{"compound": "CuBr(110)", "system": "reaction Cu* + Br* + NH3(g) → Cu vacancy + CuBr(NH3)(g) at a top Cu atom (originally bonded to 3 Br), 1.78 nm^2 surface supercell", "method": "HSE06-D3(BJ)//r2SCAN+rVV10", "remark": "not checked against measurements; the whole slab distorted, so it may not be the real surface", "net reaction energy per atom removed [eV]": 1.33}
{"compound": "H/Si₀.₅Ge₀.₅(100)-(2×1) at a coverage of one H on each dimer atom", "system": "etch step (*Ge)2(*SiH)Ge• + HBr(g) → (*Ge)2(*SiH)GeBr + H(g) (the dangling bond taking Br from HBr), supercell cross-section 1.22 nm²", "method": "r2SCAN+rVV10", "remark": "this method missed its lab check on barriers; a lower path may exist; no saddle was found; one random arrangement of the alloy; semilocal DFT tends to lower or remove radicals' barriers", "forward barrier from the adsorbed state [eV]": 0.87}
{"compound": "m-phase HfO₂(010) film between TiN(001) contacts", "system": "O atom (bonded to 3 Hf at 1.97 to 2.78 Å; 3.0 Å from the defect's centre; 4.5 Å into the monoclinic HfO2(010) from the electrode's outer plane) at interstitial O (4.1 Å into the monoclinic HfO2(010) from the electrode's outer plane) in a stack", "method": "PBEsol ΔSCF on r2SCAN geometries", "remark": "atoms' shifts narrowly missed their lab check; one small model of the interface; the stack has a lower, rebuilt form; includes a wider rearrangement of the stack; atoms move off their sites; the shift's zero is unsure by a few tenths of an eV", "oxygen 1s core-electron binding energy relative to its average between 3 and 5.5 Å from the metal in defect-free monoclinic HfO₂(010) [eV]": -0.65, "initial-state component of the O 1s CLS vs. the mean line in pristine m-HfO₂(010) at 3–5.5 Å from the metal [eV]": -0.53, "final-state contribution to the O 1s core-level shift relative to the average line 3 to 5.5 Å from the metal in defect-free monoclinic HfO₂(010) [eV]": -0.12}
{"compound": "O interstitial in an Ru(0001)/amorphous HfO₂/Ru(0001) stack", "system": "3.0 Å from the terminating plane of the electrode at interface 1, density per area 10.5×10¹³ cm⁻²", "method": "HSE06", "remark": "one site in one model; includes another atom's leaving its site; run without spin; only one void was searched; not checked against measurements", "defect formation energy at the electrode Fermi level, referenced to O₂ molecules [eV]": -1.71}
{"compound": "breakup of surface-bound (CH₃)₂NNH₂ into adsorbed N(CH₃)₂ and NH₂ fragments on the (111) face of rhodium already carrying 3.0 CH₂CHCH₂ per square nanometer", "system": "cell cross-section 1.01 nm^2", "method": "harmonic transition-state theory on RPBE//rev-vdW-DF2", "remark": "any barrier to entering the layer is left out; may be too fast, as any rise to the separated fragments isn't counted", "log10(reaction probability per collision from the gas) at 300 °C, site blocking by the layer ignored": -16.9}
{"compound": "MoCl₅(ads) → MoCl₄(ads) + Cl(ads) on Mo(321) at a Cl precoverage of 7.2 nm⁻²", "system": "cell cross-section 1.11 nm^2", "method": "optB88-vdW//rev-vdW-DF2", "remark": "the same calculation in rev-vdW-DF2 missed its lab check on clean surfaces' barriers; the layer rearranges into a higher form than its reference, and a lower one may exist; an adsorbed state may be short-lived; it may split as it lands; the barrier may be too high, as the path starts above the reactants' lowest state; no saddle was found on the path", "E_max(proposed path) − E(separately adsorbed products) [eV]": 2.12}
{"compound": "ordered Hf₀.₅Zr₀.₅O₂", "space_group": "P2₁", "system": "point defect Ce_Hf, ordered phase of the alloy", "method": "DD-RSH-CAM", "remark": "not checked against measurements", "ZPL energy for hole capture by the -1 charge state [eV]": 4.21, "E_rel (h⁺ capture at q = -1) [eV]": 1.13, "mean phonon energy Eph for capture of a hole by the -1 charge state [meV]": 76, "lower limit on the Huang–Rhys factor for hole capture by a center of charge -1": 14.8, "classical barrier ΔEb for non-radiative hole capture in the -1 charge state [eV]": 2.12, "emission maximum assuming radiative hole capture by a center of charge -1 [eV]": 3.09}
{"compound": "V_Ga near the HfO₂/(110)-oriented GaAs interface", "system": "7.1 Å toward the GaAs interior from interface 2, at the lower (110) face of GaAs against HfO₂, 4 As neighbour shell", "method": "TASK", "remark": "one site in one model; a metastable level in HSE06; the same calculation in HSE06 missed its lab check", "Fermi level position above the GaAs VBM where the stable charge state changes between -1 and -2 [eV]": 0.32}
{"compound": "[Cd(C₂H₇NO)(OH)(H₂O)₄]+ in aqueous media", "system": "octahedral, singlet, ligand bound by 1 amine N, protonated at alcohol O; ligand, in any protonation state: ethanolamine", "method": "B3LYP-D4/C-PCM with no outer waters", "d(Cd–N_amine) [Å]": 2.333, "Cd–O(hydroxide) bond distance [Å]": 2.213, "distance from Cd to the nearest coordinated water oxygen [Å]": 2.396, "largest Cd–Ow bond distance [Å]": 2.454}
{"compound": "RuSi", "space_group": "Pm3̄m", "system": "interstitial chromium (Crᵢ) diffusion", "method": "PBEsol on r2SCAN geometries", "remark": "not checked against measurements; too small to resolve in some methods", "3D migration barrier [eV]": 0.01, "diffusion barrier between interstitial sites, excluding paths that rest on a host atom's site [eV]": 0.01}
{"compound": "Si2N2O", "space_group": "Cmc21", "system": "C on N's site next to a vacancy of N, in its lowest form at each charge", "method": "HSE06", "remark": "the pair may not be bound; not checked against measurements", "ΔE^f (q = -2, EF = Ev, hydrostatic, ΔV/V0 = -1.5%) [meV]": 112, "ΔE^f (q = -2, EF = Ev, hydrostatic, ΔV/V0 = +1.5%) [meV]": -100, "E_form(ε_biax = -2%) − E_form(ε_biax = 0), (001) plane, q = -2, EF = EV [meV]": -90, "E_form(ε_biax = +2%) − E_form(ε_biax = 0), (001) plane, q = -2, EF = EV [meV]": 130, "strain-induced shift in formation energy for charge state q = -2 with EF at the valence band maximum, uniaxial stress along [100], ε = -1% [meV]": 38, "strain-induced shift in formation energy for charge state q = -2 with EF at the valence band maximum, uniaxial stress along [100], ε = +1% [meV]": -56}
{"compound": "surface-hydroxylated α-Al₂O₃(0001) with bridge-bonded OH at an areal density of 15.3 nm⁻²", "system": "band of the Hf-O stretch of O bonded to two Al and Hf (mixed with the Al-O stretch of O bonded to two Al and Hf; one mode per cell) at the reacting site after the step O-HfCl3* + H2O → O-HfCl2(OH)* + HCl (earlier: HfCl4 binds at O-H and loses Cl as HCl), supercell cross-section 1.4 nm²", "method": "GGA-PBEsol", "remark": "such values missed their lab check in r2SCAN+rVV10; the product may have lower forms", "vibrational frequency in the harmonic approximation [cm-1]": 754}
{"compound": "BiSbTe₃", "space_group": "P2/m", "system": "point defect Bᵢ, ordered phase of the alloy", "method": "r2SCAN+rVV10 with HSE06 band edges", "remark": "a charge may not be stable; a lower state may be missing; a further charge may be stable; this method missed its lab check", "highest stable charge q [e]": 3}
{"compound": "otherwise H-covered Si(001)-2×1", "system": "band of the bend of GeH bonded to three Si (2 modes per cell) at the reacting site after the step H2O(g) → OH* + H* (at the two atoms of one dimer (bare Si and bare Ge)), 2.4 nm² cell", "method": "rev-vdW-DF2", "remark": "the product may have lower forms", "harmonic freq. (intensity-weighted avg.) [cm-1]": 536}
{"compound": "stibnite Sb2S3", "space_group": "Pnma", "system": "H on S's site, on the 4c site with 3 Sb neighbours at a mean 2.75 Å", "method": "r2SCAN+rVV10", "r_min(H–Sb), charge state q = +1 [Å]": 1.77, "off-center displacement of H (charge state +1) [Å]": 0.76, "r_min(H–Sb), charge state q = -1 [Å]": 1.74, "off-center displacement of H (charge state -1) [Å]": 1.17}
{"compound": "Al(CH₃)₃* → Al(CH₃)₂* + CH₃* on I-precovered, Al-terminated Al₃Ti(110) (6.4 I/nm²)", "system": "cell cross-section 1.4 nm^2", "method": "harmonic transition-state theory on rev-vdW-DF2", "remark": "this method missed its lab check on clean surfaces' barriers; the layer has a lower arrangement that the search missed; the layer rearranges into a higher form than its reference, and a lower one may exist", "log10(kf/s⁻¹) at 200 °C": 0.5, "log10(kf/s⁻¹) at 300 °C": 2.3, "log10(kf/s⁻¹) at 400 °C": 3.6, "log10(reaction probability per collision from the gas) at 300 °C, site blocking by the layer ignored": -10.4}